DFT results

Rb3IO4 (Imm2) | r2SCAN meta-GGA | b-axis hole mass mh,b: 1.1 m0 | hole effective mass along the a axis: 32 m0 | effective hole mass along the crystallographic c axis: 32 m0
Ba3In2Al3 (P63/mmc) | r2SCAN meta-GGA (remark: metallic, and in good metals electrons carry most of the heat) | Pugh ratio (K/G): 1.62 | P-wave velocity VP: 3.62 km/s | shear sound velocity: 2.11 km/s | average speed of sound: 2.34 km/s | ΘD: 222 K | κ_min: 0.44 W/m·K
ScMg2Pd9 (P4/mmm) | r2SCAN meta-GGA | bulk elastic modulus: 147 GPa
Sr6PuO8 (Fm-3m) | r2SCAN+U | average net Bader charge per Sr atom: 1.56 e | average net Bader charge per Pu atom: 2.29 e | average net Bader charge per O atom: -1.45 e
MoGaAl4 (P6322) | r2SCAN meta-GGA | mean Mo Bader volume: 23.1 Å^3 | mean Ga Bader volume: 17.8 Å^3 | mean Al Bader volume: 12.5 Å^3
MgHTe (C2/m) | r2SCAN+rVV10 | formation energy per atom: -0.63 eV atom⁻¹
YTaN2 (P63/mmc) | r2SCAN meta-GGA | zz component of the Y electric-field-gradient tensor in its principal axis system: -4.72 ×10²¹ V/m² | Y quadrupolar asymmetry parameter ηQ: 0.00 | zz component of the Ta electric-field-gradient tensor in its principal axis system: 1.43 ×10²¹ V/m² | Ta quadrupolar asymmetry parameter ηQ: 0.00 | Ta NQCC (absolute value): 109 MHz | highest ν_NQR(Ta): 23.5 MHz
ZrWMo (Imma) | r2SCAN meta-GGA | plasma frequency: 4.88 eV | √⟨v_F²⟩: 6.05 ×10⁵ m/s | product of electrical resistivity ρ and carrier mean free path λ: 13.4 ×10⁻¹⁶ Ω m² | minimum plasma energy ħω_p: 4.80 eV | maximum plasma frequency: 4.96 eV | product of bulk resistivity and mean free path (ρ0λ) along the optimal axis: 12.9 ×10⁻¹⁶ Ω m²
RaPdO2 (Cmcm) | r2SCAN meta-GGA | energy offset between the first and second valence bands: 0.44 eV
RbBe2NpCl8 (R-3) | r2SCAN+rVV10 | cell volume per atom: 24.9 Å3/atom
BaThV2O8 (P-3m1) | r2SCAN meta-GGA | calculated minimum direct band gap with spin-orbit coupling: 3.98 eV
Sc6Sn2As (P-62m) | r2SCAN meta-GGA | number of electrons in occupied 3d states per Sc atom: 1.9 | occupied Sc 3d band center relative to the Fermi level: -1.49 eV | number of electrons in occupied 5s states per Sn atom: 1.4 | occupied Sn 5s band center relative to the Fermi level: -7.80 eV | number of electrons in occupied 5p states per Sn atom: 3.4 | occupied Sn 5p band center relative to the Fermi level: -2.43 eV
CsAgSb2Cl8 (P-1) | r2SCAN+rVV10 | formation energy per atom: -1.23 eV atom⁻¹
La5Pb3C (P63/mcm) | r2SCAN meta-GGA | D(EF): 0.74 per eV per atom
Sc4SiAsS2 (P2/m) | r2SCAN meta-GGA | calculated VBM–CBM gap: 0.00 eV
Cu(AsF6)2 (P-1) | r2SCAN+U+rVV10 | mean Cu Bader volume: 8.8 Å^3 | mean As Bader volume: 5.1 Å^3 | mean F Bader volume: 13.0 Å^3
TaNbCo4 (F-43m) | r2SCAN meta-GGA | number of electrons in occupied 5d states per Ta atom: 4.1 | occupied Ta 5d band center relative to the Fermi level: -2.45 eV | number of electrons in occupied 4d states per Nb atom: 4.4 | occupied Nb 4d band center relative to the Fermi level: -2.38 eV | number of electrons in occupied 3d states per Co atom: 7.7 | occupied Co 3d band center relative to the Fermi level: -2.68 eV
Y3Pd7Ge2 (I4/mmm) | r2SCAN meta-GGA | intensity reflection coefficient at 450 nm: 48 % | intensity reflection coefficient at 550 nm: 57 % | intensity reflection coefficient at 633 nm: 53 % | intensity reflection coefficient at 650 nm: 52 %
LaYH2I4 (P-6m2) | r2SCAN+rVV10 | energy above the ground-state hull: 13 meV atom⁻¹ | E_coh: 3.82 eV atom⁻¹ | D_calc: 5.42 g/cm3 | E_form (SOC): -1.430 eV atom⁻¹
PbCdNiO4 (Imma) | r2SCAN+U | magnetization M: 0.00 μB/atom
NaLi2PuCl6 (R3) | r2SCAN+U | Pu local moment: 4.72 μB
La12In3Ga (P4/mmm) | r2SCAN meta-GGA | log-log slope of magnetic moment versus volume: 14.7 | inverse volume compressibility: 36.5 GPa
Sr2PtAu (P21/m) | r2SCAN meta-GGA | plasma frequency: 3.89 eV | √⟨v_F²⟩: 6.44 ×10⁵ m/s | product of electrical resistivity ρ and carrier mean free path λ: 22.6 ×10⁻¹⁶ Ω m² | minimum plasma energy ħω_p: 3.03 eV | maximum plasma frequency: 4.57 eV | product of bulk resistivity and mean free path (ρ0λ) along the optimal axis: 17.4 ×10⁻¹⁶ Ω m²
Rb2Ni(H2P2O7)2·2H2O (P-1) | r2SCAN+U | C45: 0.8 GPa | C46: 1.1 GPa | C56: 1.6 GPa